At the PBEsol level, ordered Cs<sub>0.25</sub>K<sub>0.25</sub>Rb<sub>0.5</sub>MgP [I4mm, no. 107] ((100) plane strained biaxially by -1%) shows a static dielectric constant of 11.

According to r2SCAN, ordered Ba<sub>2</sub>Si<sub>0.5</sub>Ge<sub>0.5</sub>S<sub>2</sub>Se<sub>2</sub> [Pm, no. 6] ([010] axis strained uniaxially by -0.75%) has a static dielectric constant of 11.

According to r2SCAN, Al2GaAs3 [R3] has a static dielectric constant of 11.

At the r2SCAN level, ordered Sc<sub>2</sub>Se<sub>1.5</sub>S<sub>0.5</sub>Te [C2, no. 5] (ε<sub>biax</sub> = +2% in the (010) plane, all other strains zero) shows a static dielectric constant of 22.

At the PBEsol level, Zn<sub>3</sub>BeTe<sub>4</sub> [I-42m, no. 121] ((001) plane strained biaxially by -2%) shows a static dielectric constant of 11.

At the PBEsol level, KCsTe [P4<sub>2</sub>/mmc, no. 131] shows a static dielectric constant of 7.

According to PBEsol, ZnSiO<sub>3</sub> [Amm2, no. 38] has a static dielectric constant of 6.

According to r2SCAN, MoInO<sub>4</sub>F [C2/m, no. 12] ([001] axis strained uniaxially by +3%) has a static dielectric constant of 6.

According to r2SCAN, CaSiTeO<sub>6</sub> [P-6c2, no. 188] has a static dielectric constant of 9.

At the r2SCAN level, Cs3RbS2 [P-4m2] shows a static dielectric constant of 7.

At the PBEsol level, MgAsO<sub>3</sub> [R-3, no. 148] (remark: doubtful: two programs disagree under PBEsol) shows a static dielectric constant of 124.

According to PBEsol, ScCaKF<sub>6</sub> [P-6, no. 174] has a static dielectric constant of 13.

At the PBEsol level, InB<sub>4</sub>P<sub>4</sub>Sb [I-4, no. 82] shows a static dielectric constant of 13.

According to r2SCAN, NaAl2S3I [Cm] has a static dielectric constant of 7.

According to r2SCAN, Ba<sub>4</sub>As<sub>2</sub>HBr [R-3m, no. 166] ((0001) plane strained biaxially by +1.5%) has a static dielectric constant of 19.

At the r²SCAN+D4 level, Rb<sub>3</sub>SbF<sub>6</sub> [R3, no. 146] shows a static dielectric constant of 8.

According to PBEsol, PbTlTeI [R3m, no. 160] (remark: doubtful) has a static dielectric constant of 29.

According to PBEsol, InLiS<sub>2</sub> [P-3m1, no. 164] has a static dielectric constant of 19.

According to PBEsol, Na2Ca2AsP [P-4m2] has a static dielectric constant of 10.

At the PBEsol level, LaRbO<sub>2</sub> [R3m, no. 160] shows a static dielectric constant of 18.

At the PBEsol level, Sc<sub>5</sub>LaO<sub>9</sub> [Cm, no. 8] ([010] axis strained by -2.4%, remaining dimensions unchanged) shows a static dielectric constant of 22.

At the SG4 level, BaHOBr [P63mc] shows a static dielectric constant of 8.

At the PBEsol level, MgTiF6 [C2/m] shows a static dielectric constant of 6.

At the r2SCAN level, TeO<sub>2</sub> [Fdd2, no. 43] (ε<sub>biax</sub> = +3% in the (001) plane, all other strains zero) shows a static dielectric constant of 22. In the lab, unstrained TeO2 (P41212) shows a static permittivity of 23.4 (single crystal, 298 K).

At the PBEsol level, HfSnSi<sub>2</sub>O<sub>8</sub> [C2/m, no. 12] shows a static dielectric constant of 16.

According to r2SCAN, NaBaTeF [P4/nmm] has a static dielectric constant of 10.

According to r2SCAN, HgSiF<sub>6</sub> [R-3, no. 148] has a static dielectric constant of 7.

At the PBEsol level, CsKAgSb [Ama2] shows a static dielectric constant of 13.

At the PBEsol level, NbKO<sub>3</sub> [Amm2, no. 38] (sheared by +3.38% between the [001] and [100] axes) shows a static dielectric constant of 53. In the lab, unstrained NbKO3 (Amm2) shows a static permittivity of 1000 (component associated with r42).

According to PBEsol, Cd<sub>4</sub>Mg<sub>2</sub>SeS<sub>3</sub>Te<sub>2</sub> [P1, no. 1] (remark: doubtful) has a static dielectric constant of 10.

At the r2SCAN level, LiNbO3-type TiMgO<sub>3</sub> ((10-10) plane strained biaxially by -1%) shows a static dielectric constant of 22. Experimentally, unstrained TiMgO3 (R-3) has a static permittivity of 16.

According to PBEsol, Zn5S2SeTe2 [Cm] (remark: doubtful) has a static dielectric constant of 11.